{"formula": "MnGa3", "sg": "#136", "xc": "DFT-PBEsol", "volume [Å³ per atom]": 15.9}
{"formula": "Sr8Bi3SbO2", "sg": "#38", "xc": "DFT-PBEsol", "volume [Å³ per atom]": 30.7}
{"formula": "ScTaN2O", "sg": "Ima2", "xc": "DFT-PBEsol", "volume [Å³ per atom]": 11.5}
{"formula": "ScTiSi", "sg": "#129", "xc": "DFT-PBEsol", "volume [Å³ per atom]": 17.6}
{"formula": "Sc3PtNi2", "sg": "#123", "xc": "MACE-MPA-0 (machine-learned potential)", "volume [Å³ per atom]": 16.6}
{"formula": "ZnSbI", "sg": "Cmcm", "xc": "r²SCAN+D3(BJ)", "volume [Å³ per atom]": 33.8}
{"formula": "NbW4Mo2", "sg": "#42", "xc": "DFT-PBEsol", "volume [Å³ per atom]": 15.8}
{"formula": "ZrSi2C3", "sg": "#8", "xc": "MACE-MPA-0 (machine-learned potential)", "volume [Å³ per atom]": 12.0}
{"formula": "In3Se", "sg": "#166", "xc": "DFT-r2SCAN", "volume [Å³ per atom]": 26.8}
{"formula": "Nb6WMo5", "sg": "Immm", "xc": "PET-MAD-S 1.6 (machine-learned potential)", "volume [Å³ per atom]": 16.9}
{"formula": "Ba2PbF6", "sg": "#71", "xc": "MACE-MPA-0 (machine-learned potential)", "volume [Å³ per atom]": 19.9}
{"formula": "Ca2NbN3", "sg": "C2/c", "xc": "DFT-r2SCAN", "volume [Å³ per atom]": 15.4}
{"formula": "La2TaNbO8", "sg": "Cm", "xc": "MACE-MPA-0+D3(BJ) (machine-learned potential)", "volume [Å³ per atom]": 13.8}
{"formula": "Rb2MgFeH6", "sg": "#164", "xc": "DFT-HSE06", "volume [Å³ per atom]": 15.0}
{"formula": "NbW", "sg": "#38", "xc": "PET-OMAD-S (machine-learned potential)", "volume [Å³ per atom]": 16.5}
{"formula": "FePtNi2", "sg": "#119", "xc": "EAM (force field)", "volume [Å³ per atom]": 11.6}
{"formula": "ScCu2Al", "sg": "Fm-3m", "xc": "DFT-r2SCAN", "volume [Å³ per atom]": 14.6}
{"formula": "Nb2In", "sg": "#11", "xc": "MACE-MPA-0 (machine-learned potential)", "volume [Å³ per atom]": 19.4}
{"formula": "ZnPbSi", "sg": "#216", "xc": "WC", "volume [Å³ per atom]": 23.1}
{"formula": "CuHg2BSe4", "sg": "#5", "xc": "MACE-MPA-0 (machine-learned potential)", "volume [Å³ per atom]": 23.4}
{"formula": "Zr3Ti3Ta2N2", "sg": "Fmmm", "xc": "DFT-r2SCAN", "volume [Å³ per atom]": 16.3}
{"formula": "BaZnSeS", "sg": "#10", "xc": "DFT (LDA)", "volume [Å³ per atom]": 31.0}
{"formula": "Nb4NiPt3Si8", "sg": "#121", "xc": "PET-OMat-S (machine-learned potential)", "volume [Å³ per atom]": 15.2}
{"formula": "ZrTiCoPd", "sg": "#99", "xc": "PET-OMat-S (machine-learned potential)", "volume [Å³ per atom]": 15.8}